[optB88-vdW] ordered Sc0.2In0.8N [#8] (remark: doubtful): direction-averaged hole mass m_h (harmonic mean) = 0.334 mₑ
[HSE06] Ta2Nb2As5P3 [Cm], neutral As-on-P antisite (next to 3 As, 2 Nb and 1 Ta), 36-atom cell, from the pure elements (remark: doubtful: it includes the strain energy of another functional's geometry): formation energy E_f = 0.17 eV
[r²SCAN] AlZr5C2 [#187], neutral Al-site vacancy (V_Al), 32-site supercell, all Δμ = 0 relative to the elemental phases: formation energy E_f = 2.54 eV
[r2SCAN+rVV10] Fe2Co [P-3m1], (11-20) surface, 7.9 Å film (remark: doubtful: it includes the strain energy of another functional's geometry): surface energy γ = 2.99 J/m^2